Calculated properties

hexagonal SrZn2Ga3 (P6/mmm, No. 191) was studied in DFT (r2SCAN), where its volume per atom equals 19.5 Å^3/atom.